Co4Rh in I4/m / r2SCAN+rVV10 / D(E) averaged from about 0.4 eV below to about 0.4 eV above EF: 0.832 states/eV per atom / spin polarization ratio near the Fermi energy: -65.03 % / maximum spin magnetic moment on a single atom: 2.010 Bohr magnetons
Cd5STe4 in R3m, +1.6% uniaxial strain along [1-100] / r²SCAN / mean atomic volume: 33.3 Å3/atom
W3V2 in R-3m / GAM / mean atomic volume: 14.9 Å3/atom
Zn2Sc in P-62m / SevenNet-0 (machine-learned potential) (remark: doubtful: it relaxed to a cell whose proportions differ from the given one's by over 8%) / G_Hill: 19.70 GPa / polycrystalline Young's modulus (Hill): 54.56 GPa / elastic constant C11: 108.8 GPa / elastic constant C12: 68.69 GPa / elastic constant C13: 68.23 GPa / elastic constant C33: 88.20 GPa
4H-ZnS in P63mc, +3.6% biaxial strain in the (0001) plane / GGA-PBEsol / computed direct gap Eg,dir: 1.779 eV [observed: unstrained ZnS (4H, P63mc): band gap 3.85 eV]
TlAl3P4 in P3m1 / GGA-PBEsol / elastic constant C13: 41.64 GPa / elastic constant C33: 156.7 GPa / elastic constant C44: 31.10 GPa / Hill-averaged Poisson ratio: 0.288 / longitudinal sound speed in the polycrystalline material: 5.770 km s⁻¹ / polycrystalline shear wave velocity: 3.148 km s⁻¹
HgCuLiSiS4 in I-4 / r²SCAN / mean atomic volume: 19.8 Å3/atom
Co2AlGe in P4/mmm, on the lattice of Co2AlSi / HSE (remark: without LO-TO splitting) / highest optical phonon frequency at Γ: 390 1/cm
Mo4NbZr in P-3m1 / GGA-PBEsol / mean atomic volume: 16.4 Å3/atom
MgNb2Sc in P4/mmm / optB86b-vdW / mean atomic volume: 19.1 Å3/atom
ordered In0.25Al0.75As0.5Sb0.25P0.25 in Pm / GGA-PBEsol / lowest q = 0 optical phonon frequency ν_opt (minus sign if imaginary): 41.50 1/cm
CsLuScF7 in Amm2 / GGA-PBEsol / enthalpy of formation: -3.80 eV/atom
lanthanum orthoantimonate (LaSbO4) in I41/a / SevenNet-l3i5 (machine-learned potential) / lowest q = 0 optical phonon frequency ν_opt (minus sign if imaginary): 77.86 1/cm
ZrGeO4 in Cmmm, at 2 GPa / GGA-PBEsol / computed direct gap Eg,dir: 1.380 eV
AgScSe2 in R3m, under uniaxial strain of -1.5% in the [0001] direction / MS-B86bl / mean atomic volume: 24.1 Å3/atom
Al2Co3V in P4/mmm, under uniaxial strain of +2.4% in the [001] direction / HSE / computed band-gap energy: 0.00 eV
ordered ZnS0.5Te0.5 in P3m1 / GGA-PBEsol / mean atomic volume: 23.4 Å3/atom
ZnCu2GeTe4 in I-42m, +1.5% strain along [100], no Poisson relaxation / r²SCAN / mean nearest-neighbor separation: 2.593 Å / shortest Cu–X distance (X in the first shell): 2.567 Å / maximum first-shell Cu–neighbour separation r_max: 2.567 Å
SiAsH in R3m, in the SiPH lattice / r2SCANh / computed direct gap Eg,dir: 3.779 eV
Ta2V in P-3m1 / AM05 / D(E) averaged from about 0.2 eV below to about 0.2 eV above EF: 1.524 states/eV per atom / ⟨vF⟩: 3.175 10⁵ m/s
Y6Ge3Se2S in C2/m, (001) in-plane biaxial strain of +1.5% / HSE / D(E) averaged from about 0.4 eV below to about 0.4 eV above EF: 0.143 states/eV per atom / strain energy: 4.559 meV atom⁻¹ / average in-plane stress (tensile positive): 1.988 GPa
Ni2RhTa in P4/mmm / GGA-PBEsol / D(E) averaged from about 0.2 eV below to about 0.2 eV above EF: 0.361 states/eV per atom / ⟨vF⟩: 2.503 10⁵ m/s / G_Hill: 126.3 GPa / polycrystalline Young's modulus (Hill): 326.0 GPa / elastic constant C11: 391.9 GPa / elastic constant C12: 217.8 GPa
CsH2N in Cm, (100) in-plane biaxial strain of +2% / HSE / computed direct gap Eg,dir: 3.132 eV / strain energy: 0.485 meV atom⁻¹ / average in-plane stress (tensile positive): 0.300 GPa
Sr2Pd3 in Immm / BEEF-vdW / D(E) averaged from about 0.2 eV below to about 0.2 eV above EF: 0.377 states/eV per atom